Calculated properties

BaRuIrAs<sub>2</sub> (I-4m2) was studied in DFT (r2SCAN), where its shear modulus G equals 45.8 GPa, its Young's modulus equals 118 GPa, its lateral contraction ratio ν equals 0.28, its calculated density equals 8.94 g/cm^3, its K equals 86.8 GPa and its A^U equals 1.3.

RuO(PO<sub>4</sub>) (C2/c) was studied in DFT (r2SCAN), where its mean Bader atomic volume of ruthenium equals 9.7 Å^3, its mean Bader atomic volume of phosphorus equals 2.8 Å^3 and its mean Bader atomic volume of oxygen equals 13.8 Å^3.

Within DFT (r2SCAN), MnZnGa<sub>2</sub> (P4/mmm) is found to have a density of electronic states at ε<sub>F</sub> of 0.22 per eV per atom.

Co<sub>4</sub>Sb<sub>3</sub>As (Pmm2) was studied in DFT (r2SCAN), where its atomic volume equals 16.0 Å³/atom.